Mn₆WNb [P4/mmm, No. 123] by r2SCAN meta-GGA → density 8.50 g/cm³, energy above competing phases 131 meV/atom, cohesive energy 4.11 eV/atom, states at Fermi level 0.71 per eV per atom
IrCoTi₄ [I4₁md, No. 109] by r2SCAN meta-GGA → density 7.94 g/cm³, energy above competing phases 71 meV/atom, cohesive energy 5.57 eV/atom, states at Fermi level 0.74 per eV per atom
rhombohedral Al₄C₃ by r2SCAN+rVV10 → density 3.00 g/cm³, energy above competing phases -228 meV/atom, cohesive energy 5.68 eV/atom; vs experimental value: density = 2.99 g/cm³ (specific gravity)
RuTi₂InO₅ [Pmma, No. 51] by r2SCAN+U → density 5.41 g/cm³, energy above competing phases 91 meV/atom, states at Fermi level 0.17 per eV per atom
RuGaO₄ [Cmmm, No. 65] by r2SCAN meta-GGA → density 6.23 g/cm³
ZrPtAg₂O₅ [Pnma, No. 62] by r2SCAN meta-GGA → density 7.91 g/cm³, energy above competing phases 67 meV/atom, cohesive energy 4.92 eV/atom
Ga₆CoMn [Cmmm, No. 65] by r2SCAN meta-GGA → density 6.95 g/cm³, energy above competing phases 29 meV/atom, cohesive energy 3.27 eV/atom, states at Fermi level 0.15 per eV per atom
Bi₃CrAs [P3, No. 143] by r2SCAN+rVV10 → density 8.84 g/cm³, energy above competing phases 109 meV/atom, cohesive energy 2.95 eV/atom, states at Fermi level 0.30 per eV per atom
BiRuTaO7 [P21] by r2SCAN+rVV10 → density 7.52 g/cm³, energy above competing phases 85 meV/atom, cohesive energy 5.53 eV/atom
LuMgTiH7 [C2/m] by r2SCAN+rVV10 → density 4.87 g/cm³, energy above competing phases 63 meV/atom, cohesive energy 3.24 eV/atom, states at Fermi level 0.11 per eV per atom
Al₂S₃ [P6₃mc, No. 186], without spin polarization by r2SCAN+rVV10 → density 2.55 g/cm³, cohesive energy 4.58 eV/atom; vs experimental value: Al2S3 (P61): cohesive energy = 4.59 eV per atom (heats of formation); Al2S3 (β, P63mc): density = 2.47 g/cm³
Tl5PbSi3 [P-3m1] by r2SCAN meta-GGA → density 8.76 g/cm³, energy above competing phases 44 meV/atom, cohesive energy 2.99 eV/atom, states at Fermi level 0.34 per eV per atom